Calculated properties

We ran r2SCAN-L on Ca2Pb4Te2Se3S [Pmmm] (remark: doubtful: it includes the strain energy of another functional's geometry) and found that its mixing energy relative to Ca2Pb4Te3Se3 and Ca2Pb4Se3S3 in the Pmmm structure is 4.709 meV atom⁻¹.